Simulation summary

Within r²SCAN on r²SCAN+rVV10 geometries, a surface Al atom (bonded to 6 O; 1.7 Å below the surface's top heavy atom; one of 10 alike) of bare α-Al2O3(1-102) is found to have a Bader charge of Al (ground state) of 2.51 e and a Bader charge of Al (with the core hole, counting its charge) of 2.94 e.